DFT results

Within DD-PBE0 on HSE06 geometries, a pair made of B incorporated on the Ga sublattice and a vacant Ga site (BGa–VGa) in zinc-blende AsGa (F-43m) (charge -2, spin 1/2, about Cs symmetry, nucleus: As with 4 Ga at 2.45 to 2.48 Å, 3.97 Å from the atom with the most spin, mean of 2 alike) (remark: the isotropic part lacks core polarization) is found to have a Fermi contact hyperfine constant of ⁷⁵As of 18.7 MHz and an axial hyperfine interaction parameter b for ⁷⁵As (where A∥ = a + 2b) of 17.0 MHz.